Simulation summary

## amorphous phase of HfO2, reaction Hf-O + HBr → Hf-Br + H-O of one molecule with one Hf-O bond, local geometry of one bond selected for a low transition state: length 2.21 Å, Hf–O–Hf angles involving it 93° and 122°, 7 O nearest neighbours at the attacked Hf, 3 Hf at the leaving O
r2SCAN+rVV10 results
remark: this method missed its lab check on reaction energies; a learned potential made the glass; other bonds change too; the search is unsure in glasses with a metal; the molecule splits at another bond first; the attacked bond doesn't fully break
reaction energy (from the free gas and the empty glass, negative if favourable): 1.22 eV

## the reaction CH3C(CH2)CH3* → CH3C(CH)CH3* + H* on Al/Co-terminated CoAl(110)
rev-vdW-DF2 results
remark: not checked against measurements
reaction energy (each species adsorbed separately): -0.18 eV

## amorphous SiO2 surface bearing 4.1 OH groups per nm², reaction O-[C5H13O2Si]* + HfCp(NMe2)3 → O-Hf(C5H5)(NMe2)2* + [C5H13O2Si]NMe2 (HfCp(NMe2)3 = (cyclopentadienyl)tris(dimethylamido)hafnium) at a full inhibitor layer of trimethoxy(propyl)silane (bound by Si(nPr)(OMe)3 + H* → SiC5H13O2* + CH4O; 2.8 per nm²), less one molecule per cell,, A = 1.45 nm² per cell
ωB97M-V//r2SCAN+rVV10 results
remark: not checked against measurements; one patch of a glass that a learned potential made; the slab has a lower form
reaction energy (from the separated reactants to the adsorbed products): 0.35 eV

## clean (110) facet of Mo, reaction Mo(CO)6 → Mo(CO)6* (between the inhibitors) at a full inhibitor layer of 2,2,6,6-tetramethyl-3,5-heptanedione (enol) (bound by Hthd → C11H19O2* + ½ H2; 1.3 per nm²), A = 1.54 nm² per cell
rev-vdW-DF2//r2SCAN+rVV10 results
remark: not checked against measurements
reaction energy (from the separated reactants to the adsorbed products): -3.78 eV

## bare Ru(0001), reaction Ru(dmbd)(CO)3 → Ru(dmbd)(CO)3* (between the inhibitors; Ru(dmbd)(CO)3 = tricarbonyl(2,3-dimethylbutadiene)ruthenium) at a full inhibitor layer of ethanol (bound by EtOH → C2H5O* + ½ H2; 5.7 per nm²), less one molecule per cell,, 1.57 nm² cell
r2SCAN+rVV10 results
remark: not checked against measurements; other bonds change too; the inhibitors move aside, over an unknown barrier
reaction energy (from the separated reactants to the adsorbed products): -2.19 eV

## a-Si3N4 with 4.3 NH2/nm² and 4.3 NH/nm², reaction Ru(tmm)(CO)3 → Ru(tmm)(CO)2* + CO (Ru(tmm)(CO)3 = tricarbonyl(trimethylenemethane)ruthenium) at a full inhibitor layer of methanesulfonic acid (bound by MeSO3H + NH2* → CH3SO3* + NH3; 3.4 per nm²), less one molecule per cell,, A = 1.16 nm² per cell
optB88-vdW//r2SCAN+rVV10 results
remark: not checked against measurements; its edge-sharing tetrahedra may be unusually reactive; one patch of a glass that a learned potential made; the slab has a lower form
reaction energy (from the separated reactants to the adsorbed products): 0.35 eV
reaction energy (from the separated reactants to the separated products): 0.58 eV

## the reaction AlH3I* → AlH2I* + H* on Al-terminated γ-TiAl(110)
rev-vdW-DF2 results
remark: this method puts whole depositions too far uphill; a bond is so stretched that an adsorbate may be little more than its pieces
reaction energy (each species adsorbed separately): -0.31 eV

## formation of CNH* and an adsorbed hydrogen atom from CNH2* on silicon-terminated C49-type TiSi2(021) (Miller indices for a < c < b)
rev-vdW-DF2 results
remark: not checked against measurements
reaction energy (each species adsorbed separately): -0.19 eV

## reaction Ir(Cp)* → Ir(cyclo[CCHCHCHCH])* + H* on Ir(211)
rev-vdW-DF2 results
remark: this method puts whole depositions too far uphill
reaction energy (each species adsorbed separately): -0.19 eV

## the reaction CH3CH2NHCH3* → CH3CHNHCH3* + H* on Ni-terminated δ-Ni2Si(100) (axes b < a < c)
r2SCAN+rVV10//rev-vdW-DF2 results
remark: not checked against measurements
reaction energy (each species adsorbed separately): 0.46 eV

## the reaction chain-C6* → 2 CCC* on Rh(111), chain-C6: a chain of bare carbon atoms
optB88-vdW//rev-vdW-DF2 results
remark: not checked against measurements
reaction energy (each species adsorbed separately): 0.33 eV

## reaction Sc(CH3NCH2)(N(CH3)2)2* → Sc(N(CH3)2)2* + CH3NCH2* on Al/Sc-terminated Al3Sc(111)
optB88-vdW//rev-vdW-DF2 results
remark: this method puts whole depositions too far uphill
reaction energy (each species adsorbed separately): -0.23 eV

## elementary step Al(CH2CHCH2)(C2H5)* → Al(CH2CHCH2)* + C2H5* on RhAl(110) with mixed Al/Rh termination
r2SCAN+rVV10//rev-vdW-DF2 results
remark: this method puts whole depositions too far uphill; a bond is so stretched that an adsorbate may be little more than its pieces
reaction energy (each species adsorbed separately): 0.69 eV

## dissociation of adsorbed RuH2(PF3)4 into adsorbed RuH2(PF3)3 and adsorbed PF3 on the Ru/Si-terminated (110) surface of CsCl-type RuSi
rev-vdW-DF2 results
remark: this method puts whole depositions too far uphill
reaction energy (each species adsorbed separately): -2.18 eV

## hydroxylated (0001) surface of wurtzite-type ZnO, bearing 5.6 bridging OH groups per square nanometre, reaction O-H* + Zr(NMe2)4 → O-Zr(NMe2)3* + HNMe2 (first ligand exchange), A = 1.08 nm² per surface cell
HSE06-D3(BJ)//r2SCAN+rVV10 results
remark: not checked against measurements; other bonds change too; the polar slab has an unscreened field
reaction energy (from the separated reactants to the separated products): -3.18 eV
reaction energy (from the separated reactants to the adsorbed products, before desorption): -3.50 eV
desorption energy of the gaseous product: 0.32 eV

## *SiBr2CH3 → *SiBrCH3 + *Br on t-MoSi2(112) (tetragonal phase, Si-terminated)
rev-vdW-DF2 results
remark: not checked against measurements
reaction energy (each species adsorbed separately): -0.36 eV

## the reaction CH3C(CH2)CH2* → CH3C(CH)CH2* + H* on W(110)
optB88-vdW//rev-vdW-DF2 results
remark: not checked against measurements
reaction energy (each species adsorbed separately): -0.48 eV

## clean α-Al2O3(0001) surface, etch step SF4(g) → F (on 1 Al) + SF3 (near the surface, with no covalent bond to it), where the SF3 is held as a cation (SF4 breaking its S-F bond), simulation cell of 1.37 nm²
RPBE//r2SCAN+rVV10 results
remark: not checked against measurements
reaction energy (from the separated reactants to the product): -0.93 eV

## elementary step NHN* → NH* + N* over the TiN(100) facet terminated by both nitrogen and titanium
optB88-vdW//rev-vdW-DF2 results
remark: not checked against measurements
reaction energy (each species adsorbed separately): 0.54 eV

## SiOCH3* dissociation to CH3O* + Si* at the Si-terminated TaSi2(10-12) surface
optB88-vdW//rev-vdW-DF2 results
remark: not checked against measurements
reaction energy (each species adsorbed separately): -0.25 eV

## the reaction AlH2(Cp)* → AlH2* + (Cp)* on Al-terminated RuAl(100)
r2SCAN+rVV10//rev-vdW-DF2 results
remark: this method puts whole depositions too far uphill
reaction energy (each species adsorbed separately): 0.46 eV

## 2×1 reconstruction of the clean Si(001) surface, reaction H2Se(g) → SeH* + H* (dissociative adsorption) at the two atoms of one dimer (bare Si and bare Si), A = 2.36 nm² per surface cell
RPBE//r2SCAN+rVV10 results
remark: not checked against measurements
reaction energy (from the separated reactants to the product): -2.11 eV

## 4H-SiC(0001) with all other surface sites terminated by H, reaction SiH3* + H* → SiH2* + H2(g) (elimination from an adsorbed fragment; the group's H leaves with the other site's H, and its Si atom bonds to that site) at two neighbouring top atoms (Si-SiH3 and Si-H), in-plane supercell area of 0.98 nm²
HSE06-D3(BJ)//r2SCAN+rVV10 with a ωB97M-V cluster correction results
remark: not checked against measurements
reaction energy (to the separated products): 1.65 eV
reaction energy (to the adsorbed products, before desorption): 1.60 eV
desorption energy of the gaseous product: 0.05 eV

## reaction of adsorbed Ti(CH3) with adsorbed H to give adsorbed Ti and adsorbed CH4 on the Al-terminated (110) surface of Al3Ti
RPBE//rev-vdW-DF2 results
remark: this method puts whole depositions too far uphill
reaction energy (each species adsorbed separately): -0.26 eV

## surface dissociation step CH2CH* + * → C2H2* + H* on Al/Ir-terminated IrAl(110)
optB88-vdW//rev-vdW-DF2 results
remark: not checked against measurements
reaction energy (each species adsorbed separately): -0.53 eV

## splitting of surface-bound SiI3N(CH3)2 into surface-bound N(CH3)2 and SiI3 on the Si-terminated (210) face of TiSi (b shortest, a longest)
rev-vdW-DF2 results
remark: not checked against measurements; an adsorbate has partly split
reaction energy (each species adsorbed separately): -1.19 eV

## elementary step CHNC* → CH* + CN* on CoSi(100) with mixed Co/Si termination
r2SCAN+rVV10//rev-vdW-DF2 results
remark: not checked against measurements; the slab's lower magnetic state isn't used
reaction energy (each species adsorbed separately): -0.34 eV

## clean (111) facet of Cu, reaction [C2H2N3]* + HfCl4 → Cl* + [C2H2N3]HfCl3* at a full inhibitor layer of 1,2,4-triazole (bound by triazole → C2H2N3* + ½ H2; 5.4 per nm²), A = 1.48 nm² per cell
r2SCAN+rVV10 results
remark: not checked against measurements
reaction energy (from the separated reactants to the adsorbed products): -1.10 eV

## reaction SiCl2N(C(CH3)(NCH3))(CH3)* → Me-amd* + SiCl2* on Ni/Si-terminated NiSi(010) (axes b < a < c), Me-amd: N,N'-dimethylacetamidinate
RPBE//rev-vdW-DF2 results
remark: not checked against measurements
reaction energy (each species adsorbed separately): -0.98 eV

## reaction Ni(Cp)* → Ni(cyclo[CCHCHCHCH])* + H* on Ni(111)
RPBE//rev-vdW-DF2 results
remark: this method puts whole depositions too far uphill
reaction energy (each species adsorbed separately): 0.82 eV

## Ge(001)-(2×1):Cl surface, apart from the reacting sites, reaction GaCl3(g) → GaCl2* + Cl* (dissociative adsorption) at the two atoms of one dimer (bare Ge and bare Ge), A = 2.56 nm² per surface cell
HSE06-D3(BJ)//r2SCAN+rVV10 with a ωB97M-V cluster correction results
remark: not checked against measurements
reaction energy (from the separated reactants to the product): -1.81 eV

## otherwise clean Si(001)-2×1 with one As atom as the first atom's dimer partner, reaction H* + H* → H2(g) (recombinative desorption) at neighbouring atoms of two dimers in one row (Si-H and Si-H), A = 2.36 nm² per surface cell
HSE06-D3(BJ)//r2SCAN+rVV10 results
remark: not checked against measurements; a bare dimer is flat rather than buckled in some state
reaction energy (to the separated products): 2.10 eV
reaction energy (to the adsorbed products, before desorption): 2.15 eV